Computed values

orthorhombic BaTiO₃ by LDA (remark: doubtful: it includes the strain energy of another functional's geometry) -> ΔE relative to R3m -0.01 meV/atom
tetragonal CoNiSi₂ [P4/mmm, No. 123], -3.6% (100) biaxial strain by GFN1-xTB (tight binding) (remark: without LO-TO splitting) -> maximum zone-center phonon frequency (no LO-TO splitting) 352 cm⁻¹
GaBNAs [P-6m2] by PET-OMAD-S+D3(BJ) (machine-learned potential) -> cell volume per atom 15.3 Å³/atom
orthorhombic Nb₂CN [Imm2, No. 44], +1% (001) biaxial strain by LDA -> calculated energy gap 0.00 eV